Computed values

HSEsol predicts that Co3V (P63/mmc) has a magnetic moment per atom of 0.60 Bohr magnetons per atom. HSEsol gives rock-salt europium telluride (Fm-3m) (remark: in its own antiferromagnetic order) a magnetic moment per atom of 0.00 Bohr magnetons per atom.